Computed values

r2SCAN+rVV10 predicts that the CaAg(010)/rhodium trifluoride (01-12) interface has a shortest distance across of 2.15 Å and an interface dipole of -5.21 eV.